First-principles data

Ta₄Pt₅Ge₅ (P1, no. 1) | vdW-DF3-opt2 | calculated widest band gap in the vicinity of the Fermi level 1.050 eV | calculated electronic gap between occupied and empty levels 1.050 eV
SiN2 (Pa-3), Se substituting for N, 1 in 16 | mBJ | calculated widest band gap in the vicinity of the Fermi level 2.923 eV | calculated electronic gap between occupied and empty levels 1.080 eV
HfSiO4 (I41/amd), Re substituting for Hf, 1 in 8 | r2SCAN | calculated widest band gap in the vicinity of the Fermi level 2.104 eV | calculated electronic gap between occupied and empty levels 0.898 eV; vs experimental value: undoped HfSiO4 (amorphous): band gap = 6.0 eV
In4Al3P7 (R3m) | HSE06 | calculated widest band gap in the vicinity of the Fermi level 1.809 eV | calculated electronic gap between occupied and empty levels 1.809 eV
ordered Ga₀.₅Al₀.₅P₀.₅Sb₀.₅ (P4̄m2, no. 115) | HSE06 | calculated widest band gap in the vicinity of the Fermi level 1.052 eV | calculated electronic gap between occupied and empty levels 1.052 eV
karrooite (magnesium dititanate) (Cmcm, no. 63), Pt_Mg defect, 1 out of 6 | optB88-vdW | calculated widest band gap in the vicinity of the Fermi level 1.266 eV | calculated electronic gap between occupied and empty levels 1.266 eV; vs experimental value: undoped MgTi2O5 (pseudobrookite, Cmcm): band gap = 3.4 eV
K₂LiAlP₂ (Ibam, no. 72) | r2SCAN | calculated widest band gap in the vicinity of the Fermi level 2.284 eV | calculated electronic gap between occupied and empty levels 2.284 eV
Ga₅AlP₂As₄ (Pmm2, no. 25), Si_Ga defect (site 4 of 5), 1 out of 10 | TPSS | calculated widest band gap in the vicinity of the Fermi level 0.834 eV | calculated electronic gap between occupied and empty levels 0.000 eV
willemite-II Si3N4 (I-43d), neutral Si vacancy, 28-atom cell | HSE06 | calculated widest band gap in the vicinity of the Fermi level 2.903 eV | calculated electronic gap between occupied and empty levels 1.601 eV | total spin magnetic moment of the cell 4 Bohr magnetons | largest local magnetic moment (spin contribution) 0.511 Bohr magnetons; vs experimental value: undoped Si3N4 (amorphous): band gap = 4.8 eV (photoelectron spectroscopy)
ordered CdS₀.₄Se₀.₂Te₀.₄ (Cm, no. 8), neutral V_S defect (site 1 of 2), supercell of 30 atoms | LDA | calculated widest band gap in the vicinity of the Fermi level 0.742 eV | calculated electronic gap between occupied and empty levels 0.742 eV
ZnIn₆GeN₈ (Pm, no. 6), neutral V_In defect (site 6 of 6), supercell of 32 atoms | PBE0 | calculated widest band gap in the vicinity of the Fermi level 1.759 eV | calculated electronic gap between occupied and empty levels 1.759 eV | total spin magnetic moment of the cell 3 Bohr magnetons | largest local magnetic moment (spin contribution) 0.684 Bohr magnetons
YCuOSe (P4/nmm) | HSE06 | calculated widest band gap in the vicinity of the Fermi level 2.445 eV | calculated electronic gap between occupied and empty levels 2.445 eV; vs experimental value: optical gap = 2.58 eV (tetragonal, powder, direct, diffuse reflection)
Al4TiGeO10 (Amm2), neutral O vacancy (next to 3 Al and 1 Ti), 48-atom cell | HSE06 | calculated widest band gap in the vicinity of the Fermi level 3.178 eV | calculated electronic gap between occupied and empty levels 1.828 eV
ScAlTa₂O₈ (P2/m, no. 10), neutral V_O defect (next to 2 Sc and 1 Ta), supercell of 24 atoms | HSE06 (remark: doubtful: the moment doesn't fit the electron count, so bands are partly filled on this k-mesh) | calculated widest band gap in the vicinity of the Fermi level 2.549 eV | calculated electronic gap between occupied and empty levels 0.000 eV | total spin magnetic moment of the cell 0.755 Bohr magnetons | largest local magnetic moment (spin contribution) 0.058 Bohr magnetons
ordered Hf₀.₅Zr₀.₅SSe (P2₁/m, no. 11), neutral V_Hf defect, supercell of 24 atoms | r2SCANh | calculated widest band gap in the vicinity of the Fermi level 1.546 eV | calculated electronic gap between occupied and empty levels 1.546 eV
rock-salt CaO (Fm-3m), Sr substituting for Ca, 1 in 27 | HSE06 | calculated widest band gap in the vicinity of the Fermi level 5.284 eV | calculated electronic gap between occupied and empty levels 5.284 eV; vs experimental value: undoped CaO (Fm-3m): band gap = 6.9 eV (direct, optical)
ordered Zr₀.₅Ti₀.₅GeO₄ (Cmm2, no. 35), B_Ge defect (site 1 of 2), 1 out of 4 | PBEsol | calculated widest band gap in the vicinity of the Fermi level 2.179 eV | calculated electronic gap between occupied and empty levels 0.000 eV
ordered Mg₀.₅Zn₀.₅S₀.₇₅Se₀.₂₅ (Pm, no. 6), Te_S defect (site 1 of 3), 1 out of 12 | DD-r2SCANH | calculated widest band gap in the vicinity of the Fermi level 4.023 eV | calculated electronic gap between occupied and empty levels 4.023 eV
silicon disulfide (SiS₂) (P2₁/c, no. 14), Sb_Si defect, 1 out of 12 | r2SCAN0 (remark: doubtful) | calculated widest band gap in the vicinity of the Fermi level 2.122 eV
BiSb₃S₆ (P2₁/m, no. 11), Hg_Sb defect (site 1 of 3), 1 out of 12 | HSE06 | calculated widest band gap in the vicinity of the Fermi level 1.464 eV | calculated electronic gap between occupied and empty levels 0.000 eV
Cs3Na3As2 (R-3m) | PBEsol | calculated widest band gap in the vicinity of the Fermi level 0.256 eV | calculated electronic gap between occupied and empty levels 0.256 eV
Ruddlesden-Popper Ba₂ZrO₄ (I4/mmm, no. 139), Cs_Ba defect, 1 out of 10 | HSE06 | calculated widest band gap in the vicinity of the Fermi level 4.187 eV | calculated electronic gap between occupied and empty levels 0.248 eV | largest local magnetic moment (spin contribution) 0.495 Bohr magnetons
ordered In₀.₁₂₅Ga₀.₈₇₅P₀.₇₅Sb₀.₂₅ (Pm, no. 6), Ge_Sb defect (next to 3 Ga and 1 In), 1 out of 4 | HSE06 | calculated widest band gap in the vicinity of the Fermi level 0.606 eV | calculated electronic gap between occupied and empty levels 0.000 eV
Pb5CdS6 (P-3m1) | HSE06 | calculated widest band gap in the vicinity of the Fermi level 0.976 eV | calculated electronic gap between occupied and empty levels 0.976 eV
zinc-blende GaAs (F-43m), Na substituting for Ga, 1 in 16 | HISS | calculated widest band gap in the vicinity of the Fermi level 1.337 eV | calculated electronic gap between occupied and empty levels 0.000 eV; vs experimental value: undoped GaAs (F-43m): band gap = 1.42 eV (300 K, bulk)
In₂AlP₃ (P3m1, no. 156), Cd_In defect (site 3 of 4), 1 out of 16 | HSE06 | calculated widest band gap in the vicinity of the Fermi level 1.769 eV | calculated electronic gap between occupied and empty levels 0.000 eV
CaGa₂As₂ (P6₃/mmc, no. 194) | r2SCAN+D4 | calculated widest band gap in the vicinity of the Fermi level 0.280 eV | calculated electronic gap between occupied and empty levels 0.280 eV
potassium astatide (KAt) (Fm3̄m, no. 225), neutral Hᵢ defect, supercell of 32 atoms | HSE06 | calculated widest band gap in the vicinity of the Fermi level 2.772 eV | calculated electronic gap between occupied and empty levels 2.772 eV | total spin magnetic moment of the cell 1 Bohr magnetons
Li2TeI6, Se substituting for Te in a sheet, 1 in 7 | HISS | calculated widest band gap in the vicinity of the Fermi level 2.739 eV | calculated electronic gap between occupied and empty levels 2.739 eV
ordered Ge₀.₄Si₀.₆ (I4̄m2, no. 119) | WC | calculated widest band gap in the vicinity of the Fermi level 0.397 eV | calculated electronic gap between occupied and empty levels 0.397 eV
CaMn₂SnO₆ (R3, no. 146), In_Sn defect, 1 out of 4 | TPSSh | calculated widest band gap in the vicinity of the Fermi level 0.591 eV | calculated electronic gap between occupied and empty levels 0.000 eV | total spin magnetic moment of the cell 31 Bohr magnetons | largest local magnetic moment (spin contribution) 4.084 Bohr magnetons
MgCd5S2Te4 (P1), Ga substituting for Cd (site 4 of 5), 1 in 10 | HSE06 | calculated widest band gap in the vicinity of the Fermi level 0.763 eV | calculated electronic gap between occupied and empty levels 0.000 eV